Calculated properties

Formula, Symmetry, Case, experiment, Functional, Calculated band gap Eg [eV]
InAlN2, P-4m2, at 2 GPa, "Al0.5In0.5N (alloy, wurtzite, P63mc): optical gap 2.56 eV (film, sputtered on sapphire, degenerate n-type 10^20-10^21 cm-3, Burstein-Moss shifted)", PBE0@PBE, 2.90
orthorhombic tridymite (SiO2), C2221, +1% uniaxial strain along [100], unstrained SiO2 (phase not stated): band gap 8.8 eV, WC, 6.07
C₅H₈Te₃, C2/c, -, -, optB88-vdW, 0.99
Sr2MoCdO6, Fm-3m, on the lattice of Sr2UCdO6, -, GGA-PBEsol, 2.26
Br₂Cl₄Cs₂S, I4/mmm, -, -, DD-RSH-CAM, 3.78
Hf₂S₇Se₃Zr₃, P3m1, -, -, revPBE0, 1.51
FeMn₆Pt₂, C2/m, on the lattice of FePt2Ni6, -, HSE, 0.00
CoIr₂RhY₂, C2/m, -, -, GGA-PBEsol, 0.00
TaMoNiAl, F-43m, +1.5% uniaxial strain along [001], -, HSE, 0.00
Mo₈NbW₂, C2/m, -2.4% biaxial strain in the (010) plane, -, HSE, 0.00
In3Ga5Sb5As3, Pmm2, -, -, WC, 0.00
CdCr2VO6, R3, +2% uniaxial strain along [11-20], -, HSEsol, 2.21
HfNZr₂, Cmmm, -, -, HSE, 0.00
FePt₅, Cmmm, spins alternating (110) planes, -, r²SCAN, 0.00
carbon dioxide, P4₂/mnm, at 2 GPa, -, HSE06+D3, 8.42
As₄CaGa₂Sr₂, C2/m, -2.4% biaxial strain in the (001) plane, -, HSE, 0.46
CNS₂Y₄, P2/m, +0.8% biaxial strain in the (001) plane, -, HSE03, 0.00
AgCdFSe, P4/nmm, on the lattice of AgPbSeF, -, HSE, 0.00
CuTa3Nb2Ru6, P4mm, -, -, HISS, 0.00
GaMgZn₂, Pmma, +2% uniaxial strain along [001], -, HSE12s+SOC, 0.00
Ag₃BrCl₂Te₆, P1, at 3 GPa, -, HSE, 0.00
Nb₅Ta, P-62m, -, -, HSE, 0.00
SnTe, Pnma, +5.4% shear strain between [010] and [001], unstrained SnTe (Fm-3m): band gap 0.18 eV, HSE, 0.46
xenon difluoride, I4/mmm, -, -, DFT-LDA, 2.58